We ran r²SCAN on TiW4Si10 (I4/mmm) and found that its R(450 nm) is 49 %, its R(550 nm) is 45 %, its R(633 nm) is 43 % and its R(650 nm) is 43 %.
When ScAuZnIn (#216) is calculated with r²SCAN, the R(450 nm) is 55 %, the R(550 nm) is 59 %, the R(633 nm) is 62 % and the R(650 nm) is 63 %.
When V3Au (#65) is calculated with r²SCAN, the R(450 nm) is 56 %, the R(550 nm) is 57 %, the R(633 nm) is 60 % and the R(650 nm) is 61 %.
We ran r²SCAN on PtTe (#63) and found that its R(450 nm) is 52 %, its R(550 nm) is 52 %, its R(633 nm) is 58 % and its R(650 nm) is 59 %.
When ErPtGa (#62) is calculated with r²SCAN, the R(450 nm) is 40 %, the R(550 nm) is 46 %, the R(633 nm) is 50 % and the R(650 nm) is 50 %.
We ran r²SCAN on Sc4Ni2PdZn (#166) and found that its R(450 nm) is 38 %, its R(550 nm) is 38 %, its R(633 nm) is 38 % and its R(650 nm) is 39 %.
We ran r²SCAN on HfPd2Au (#123) and found that its R(450 nm) is 48 %, its R(550 nm) is 45 %, its R(633 nm) is 47 % and its R(650 nm) is 47 %.
When Ag3Zn2Ga2 (#12) is calculated with r²SCAN, the R(450 nm) is 77 %, the R(550 nm) is 77 %, the R(633 nm) is 78 % and the R(650 nm) is 78 %.
We ran r²SCAN on Zr6Ni20P13 (#174) and found that its R(450 nm) is 45 %, its R(550 nm) is 46 %, its R(633 nm) is 50 % and its R(650 nm) is 50 %.
We ran r²SCAN on NiRhAl2 (#123) and found that its R(450 nm) is 39 %, its R(550 nm) is 45 %, its R(633 nm) is 48 % and its R(650 nm) is 50 %.
We ran r²SCAN on Ba2CuGe2Si (#69) and found that its R(450 nm) is 39 %, its R(550 nm) is 43 %, its R(633 nm) is 42 % and its R(650 nm) is 42 %.
When Sc2Co3Rh (#194) is calculated with r²SCAN, the R(450 nm) is 61 %, the R(550 nm) is 56 %, the R(633 nm) is 55 % and the R(650 nm) is 55 %.
We ran r²SCAN on GdNiP (#194) and found that its R(450 nm) is 36 %, its R(550 nm) is 37 %, its R(633 nm) is 42 % and its R(650 nm) is 43 %.
When Sc4Rh2Au (#166) is calculated with r²SCAN, the R(450 nm) is 34 %, the R(550 nm) is 49 %, the R(633 nm) is 55 % and the R(650 nm) is 56 %.
When ZrPdSn (#62) is calculated with r²SCAN, the R(450 nm) is 49 %, the R(550 nm) is 49 %, the R(633 nm) is 50 % and the R(650 nm) is 51 %.
We ran r²SCAN on Mg2Ag3Au3 (#71) and found that its R(450 nm) is 64 %, its R(550 nm) is 84 %, its R(633 nm) is 87 % and its R(650 nm) is 87 %.